DFT results

Within r2SCAN, YCo2P2 (yttrium cobalt phosphide) (P-3m1) is found to have an absorption cross section per unit volume of a small sphere in water from 400 to 700 nm of 23 μm²/μm³ and an absorption cross section per unit volume of a small sphere in water from 700 to 1350 nm of 7.1 μm²/μm³.